First-principles data

HSE06 hybrid DFT run on Ti4In3 [P63/m], (0001) surface, 11.8 Å film (remark: doubtful: it includes the strain energy of another functional's geometry) finished: surface energy = 1.34 J/m2
r2SCAN meta-GGA run on CaF2 [Fm-3m], (311) surface, 21.2 Å film finished: surface energy = 1.11 J/m2; vs expt.: CaF2 (Fm-3m): surface energy = 0.45 J/m² (experimental)
PET-MAD-S 1.6 (machine-learned potential) run on Ta₃Mo intermetallic [C2/m], (100) surface plane, film 9.2 angstroms in thickness finished: surface energy = 2.72 J/m2
r2SCAN+rVV10 run on Ti5O2 [C2/c], (001) surface, 5.4 Å film (remark: doubtful: it includes the strain energy of another functional's geometry) finished: surface energy = 2.36 J/m2